DFT results

* amorphous Ga2O3 (a-Ga2O3), O atom (bonded to 3 Ga; 3.29 Å from the defect) at an O vacancy holding one H (charge +1; as H on metal; the missing O was bonded to 3 Ga; nearest metals Ga at 1.8 Å, Ga at 1.9 Å, Ga at 2.4 Å, Ga at 3.3 Å and Ga at 3.6 Å): LAK on r2SCAN geometries (remark: such values missed their lab check; a learned potential made the glass) ¹⁷O quadrupolar coupling constant C_Q 5.10 MHz
* amorphous InGaZnO4 (cooled at 3 K/ps), O atom (bonded to 3 In; 2.48 Å from the defect) at interstitial H (charge -1; as H on metal; nearest metals Zn at 1.6 Å, Zn at 1.9 Å, In at 2.5 Å, Zn at 2.7 Å and In at 2.8 Å): HSE06 on r2SCAN geometries (remark: such values missed their lab check; a learned potential made the glass; usually not the lowest form at this charge; includes a lasting rearrangement of the glass) ¹⁷O quadrupolar coupling constant C_Q 5.35 MHz
* amorphous 1:1:4 indium-gallium-zinc oxide, O atom (bonded to 1 In, 1 Ga and 1 Zn; 2.94 Å from the defect) at an O vacancy holding one H (charge +1; as H on metal; the missing O was bonded to 1 Ga and 2 Zn; nearest metals Zn at 1.9 Å, Ga at 1.9 Å, Zn at 2.3 Å, Zn at 3.5 Å and In at 3.6 Å): LAK on r2SCAN geometries (remark: such values missed their lab check; a learned potential made the glass) ¹⁷O quadrupolar coupling constant C_Q -4.00 MHz
* amorphous In-Ga-Zn oxide (In:Ga:Zn = 2:1:1), O atom (bonded to 2 In and 2 Zn at 1.89 to 2.29 Å), defect-free, quenched sample 5: r2SCAN with semicore states (remark: such values missed their lab check; a learned potential made the glass) ¹⁷O quadrupolar coupling constant C_Q 2.62 MHz
* amorphous 1:3:2 indium-gallium-zinc oxide, O atom (bonded to 1 In, 1 Ga and 1 Zn; 3.62 Å from the defect) at interstitial H (charge -1; as a hydroxyl; nearest metals Ga at 2.4 Å, Zn at 2.7 Å, Ga at 2.9 Å, In at 3.1 Å and In at 3.2 Å): LAK on r2SCAN geometries (remark: such values missed their lab check; a learned potential made the glass; metals trap two of the electrons, and in HSE06 such forms are almost never as stable as charge +1; includes a lasting rearrangement of the glass) ¹⁷O quadrupolar coupling constant C_Q 4.84 MHz
* a-In-Zn-O (cation ratio In:Zn = 1:1), O atom (bonded to 3 In; 3.77 Å from the defect) at an O vacancy (charge 0; the missing O was bonded to 2 In and 1 Zn; nearest metals Zn at 1.7 Å, In at 1.7 Å, In at 2.1 Å, In at 3.2 Å and In at 3.4 Å): DFT (r2SCAN) (remark: such values missed their lab check; a learned potential made the glass) ¹⁷O quadrupolar coupling constant C_Q 5.37 MHz, EFG asymmetry parameter η 0.51
* amorphous In-Ga oxide (In:Ga = 1:1), O atom (bonded to 3 In and 1 Ga; 3.80 Å from the defect) at interstitial H (charge +1; as a hydroxyl; nearest metals Ga at 2.4 Å, Ga at 2.5 Å, In at 2.5 Å, In at 2.6 Å and Ga at 3.1 Å): LAK on r2SCAN geometries (remark: such values missed their lab check; a learned potential made the glass) ¹⁷O quadrupolar coupling constant C_Q -1.27 MHz
* amorphous 2:2:1 indium-gallium-zinc oxide, O atom (bonded to 2 In and 2 Ga; to 1 In and 2 Ga without the defect; 3.65 Å from the defect) at interstitial H (charge -1; as H on metal; nearest metals Zn at 1.7 Å, Ga at 1.7 Å, Ga at 3.1 Å, Ga at 3.4 Å and Zn at 3.5 Å): HSE06 on r2SCAN geometries (remark: such values missed their lab check; a learned potential made the glass; usually not the lowest form at this charge) ¹⁷O quadrupolar coupling constant C_Q -1.71 MHz
* amorphous In-Zn oxide (In:Zn = 1:3), O atom (bonded to 1 In and 2 Zn; to 2 In and 2 Zn without the defect; 2.72 Å from the defect) at interstitial H (charge -1; as a hydroxyl; nearest metals Zn at 2.4 Å, Zn at 2.4 Å, In at 2.5 Å, In at 2.6 Å and Zn at 3.4 Å): LAK on r2SCAN geometries (remark: such values missed their lab check; a learned potential made the glass; it may ionize in a larger cell; metals trap two of the electrons, and in HSE06 such forms are almost never as stable as charge +1) ¹⁷O quadrupolar coupling constant C_Q -2.23 MHz
* amorphous In-Ga-Zn oxide (In:Ga:Zn = 4:2:3), O atom (bonded to 3 In and 1 Ga; 3.02 Å from the defect) at interstitial H (charge -1; as a hydroxyl; nearest metals Zn at 2.5 Å, In at 2.5 Å, In at 2.5 Å, In at 2.7 Å and Zn at 2.9 Å): DFT (r2SCAN) (remark: such values missed their lab check; a learned potential made the glass; it may ionize in a larger cell; metals trap two of the electrons, and in HSE06 such forms are almost never as stable as charge +1) ¹⁷O quadrupolar coupling constant C_Q 2.16 MHz, EFG asymmetry parameter η 0.56
* amorphous In-Ga-Zn oxide (In:Ga:Zn = 5:1:6), O atom (bonded to 2 In and 2 Zn; 3.75 Å from the defect) at interstitial H (charge -1; as a hydroxyl; nearest metals Zn at 2.4 Å, Zn at 2.5 Å, Zn at 2.5 Å, Ga at 2.7 Å and In at 2.8 Å): HSE06 on r2SCAN geometries (remark: such values missed their lab check; a learned potential made the glass; it may ionize in a larger cell; metals trap two of the electrons, and in HSE06 such forms are almost never as stable as charge +1; includes a lasting rearrangement of the glass) ¹⁷O quadrupolar coupling constant C_Q 1.63 MHz
* amorphous 1:1:2 indium-gallium-zinc oxide, O atom (bonded to 1 In and 2 Ga; 3.20 Å from the defect) at an O vacancy (charge 0; the missing O was bonded to 1 In, 1 Ga and 2 Zn; nearest metals Zn at 1.8 Å, Ga at 2.1 Å, In at 2.5 Å, Zn at 2.6 Å and Zn at 2.9 Å): DFT (r2SCAN) (remark: such values missed their lab check; a learned potential made the glass) ¹⁷O quadrupolar coupling constant C_Q 4.45 MHz, EFG asymmetry parameter η 0.07
* amorphous 3:1:2 indium-gallium-zinc oxide, O atom (bonded to 1 In, 1 Ga and 1 Zn at 1.84 to 2.25 Å), non-defective cell, melt-quench realization 5: LAK on r2SCAN geometries (remark: such values missed their lab check; a learned potential made the glass; the sign means little, as η is near 1) ¹⁷O quadrupolar coupling constant C_Q -3.33 MHz
* amorphous 5:1:3 indium-gallium-zinc oxide, O atom (bonded to 3 In; 3.22 Å from the defect) at interstitial H (charge -1; as a hydroxyl; nearest metals Ga at 2.4 Å, In at 2.4 Å, In at 2.7 Å, Ga at 2.9 Å and In at 2.9 Å): HSE06 on r2SCAN geometries (remark: such values missed their lab check; a learned potential made the glass; the structure isn't a minimum in HSE06; metals trap two of the electrons, and in HSE06 such forms are almost never as stable as charge +1; includes a lasting rearrangement of the glass) ¹⁷O quadrupolar coupling constant C_Q 6.08 MHz
* a-In-Ga-O (cation ratio In:Ga = 1:5), O atom (bonded to 3 Ga; 2.80 Å from the defect) at interstitial H (charge -1; as H on metal; nearest metals Ga at 1.5 Å, Ga at 2.8 Å, Ga at 3.1 Å, Ga at 3.3 Å and In at 3.4 Å): LAK on r2SCAN geometries (remark: such values missed their lab check; a learned potential made the glass; usually not the lowest form at this charge) ¹⁷O quadrupolar coupling constant C_Q 4.83 MHz
* a-In-Zn-O (cation ratio In:Zn = 5:1), O atom (bonded to 2 In and 2 Zn; 3.80 Å from the defect) at an O vacancy (charge +2; the missing O was bonded to 3 In and 1 Zn; nearest metals Zn at 2.5 Å, In at 2.6 Å, In at 2.7 Å, In at 2.7 Å and In at 3.0 Å): HSE06 on r2SCAN geometries (remark: such values missed their lab check; a learned potential made the glass) ¹⁷O quadrupolar coupling constant C_Q -3.39 MHz
* amorphous 2:1:2 indium-gallium-zinc oxide, O atom (bonded to 2 In and 2 Zn; 3.43 Å from the defect) at interstitial H (charge -1; as a hydroxyl; nearest metals Zn at 2.5 Å, In at 2.6 Å, Ga at 2.6 Å, Zn at 2.6 Å and Zn at 2.7 Å): DFT (r2SCAN) (remark: such values missed their lab check; a learned potential made the glass; it may ionize in a larger cell; metals trap two of the electrons, and in HSE06 such forms are almost never as stable as charge +1) ¹⁷O quadrupolar coupling constant C_Q 3.37 MHz, EFG asymmetry parameter η 0.60
* amorphous 4:1:1 indium-gallium-zinc oxide, O atom (bonded to 1 In, 1 Ga and 2 Zn at 1.89 to 2.24 Å), non-defective cell, melt-quench realization 4: LAK on r2SCAN geometries (remark: such values missed their lab check; a learned potential made the glass; the sign means little, as η is near 1) ¹⁷O quadrupolar coupling constant C_Q 1.92 MHz
* a-In-Ga-O (cation ratio In:Ga = 2:1), O atom (of a hydroxyl; neighbours Ga at 1.92 Å (which has 5 O), In at 2.11 Å (6 O); H at 0.967 Å; 0.97 Å from the defect) at interstitial H (charge -1; as a hydroxyl; nearest metals Ga at 2.4 Å, In at 2.6 Å, In at 2.6 Å, Ga at 2.8 Å and In at 2.9 Å): HSE06 on r2SCAN geometries (remark: such values missed their lab check; a learned potential made the glass; metals trap two of the electrons, and in HSE06 such forms are almost never as stable as charge +1) ¹⁷O quadrupolar coupling constant C_Q -6.79 MHz, EFG asymmetry parameter η 0.83
* amorphous 1:3:6 indium-gallium-zinc oxide, O atom (bonded to 1 Ga and 3 Zn; to 1 In, 1 Ga and 2 Zn without the defect; 3.60 Å from the defect) at interstitial H (charge -1; as a hydroxyl; nearest metals Zn at 2.4 Å, Zn at 2.5 Å, Zn at 2.6 Å, Ga at 2.6 Å and Zn at 3.0 Å): HSE06 on r2SCAN geometries (remark: such values missed their lab check; a learned potential made the glass; metals trap two of the electrons, and in HSE06 such forms are almost never as stable as charge +1; includes a lasting rearrangement of the glass) ¹⁷O quadrupolar coupling constant C_Q 1.46 MHz
* a-In-Ga-O (cation ratio In:Ga = 3:1), O atom (bonded to 3 In; 2.32 Å from the defect) at interstitial H (charge +1; as a hydroxyl; nearest metals In at 2.8 Å, Ga at 2.9 Å, In at 2.9 Å, In at 3.1 Å and In at 3.1 Å): DFT (r2SCAN) (remark: such values missed their lab check; a learned potential made the glass; includes a lasting rearrangement of the glass) ¹⁷O quadrupolar coupling constant C_Q 5.13 MHz, EFG asymmetry parameter η 0.80
* a-In-Zn-O (cation ratio In:Zn = 2:1), O atom (bonded to 3 In; 3.34 Å from the defect) at an O vacancy holding one H (charge -1; as H on metal; the missing O was bonded to 3 In; nearest metals In at 1.5 Å, In at 2.1 Å, In at 2.4 Å, Zn at 2.4 Å and In at 3.6 Å): HSE06 on r2SCAN geometries (remark: such values missed their lab check; a learned potential made the glass; it may ionize in a larger cell; metals trap two of the electrons, and in HSE06 such forms are almost never as stable as charge +1; includes a lasting rearrangement of the glass) ¹⁷O quadrupolar coupling constant C_Q 4.12 MHz
* amorphous 3:1:1 indium-gallium-zinc oxide, O atom (bonded to 3 In and 1 Zn; 3.04 Å from the defect) at an O vacancy (charge 0; the missing O was bonded to 2 In and 1 Zn; nearest metals In at 1.7 Å, Zn at 1.8 Å, In at 1.9 Å, In at 3.3 Å and Zn at 3.3 Å): HSE06 on r2SCAN geometries (remark: such values missed their lab check; a learned potential made the glass; it may ionize in a larger cell; includes a lasting rearrangement of the glass) ¹⁷O quadrupolar coupling constant C_Q -2.12 MHz
* amorphous 2:3:1 indium-gallium-zinc oxide, O atom (bonded to 2 In and 2 Ga; 3.25 Å from the defect) at an O vacancy (charge +2; the missing O was bonded to 1 In, 1 Ga and 1 Zn; nearest metals In at 2.8 Å, Zn at 2.9 Å, Ga at 3.1 Å, In at 3.3 Å and Ga at 3.5 Å): DFT (r2SCAN) (remark: such values missed their lab check; a learned potential made the glass; includes a lasting rearrangement of the glass) ¹⁷O quadrupolar coupling constant C_Q -3.99 MHz, EFG asymmetry parameter η 0.46